DFT results

formula & method & remark & standard deviation over sites of the Fermi level, counted upwards from the conduction band minimum, at which the ion takes two electrons and parts into a neutral O vacancy and a distant ion (charge +1) [eV] \\
\hline
chlorine-on-oxygen substitutional defect in amorphous indium-gallium-zinc oxide (In:Ga:Zn molar ratio of 1:1:2) & DD-PBE0 & a learned potential made the glass; not checked against measurements; the sites that gave a value needn't be typical & 0.24 \\
F on O's site in amorphous InGaZnO4 of low density (5.53 g/cm³) & DFT (r2SCAN) & a learned potential made the glass; not checked against measurements; some of the neutral vacancies are shallow in r2SCAN, and may ionise in a larger cell & 0.16 \\